Task: estimate the r2SCAN+D4 result for CsRbBi2F8 [P2/m] (-0.5% biaxial strain in the (010) plane).
Answer: theoretical VBM–CBM gap 5.14 eV

Task: estimate the GGA-PBEsol result for tetragonal NbRu (uniaxial strain ε = +2.4% along [110]).
Answer: a 3.048 angstrom, lattice constant c 3.343 angstrom, density 10.38 g/cc, mean nearest-neighbour (NN) spacing 2.698 angstrom, shortest Ru–neighbor distance in the first coordination shell 2.698 angstrom and maximum first-shell bond length around ruthenium 3.343 angstrom
As measured, unstrained NbRu (β' martensite, tetragonal, P4/mmm) has a = 3.11 Å (intermediate-temperature phase).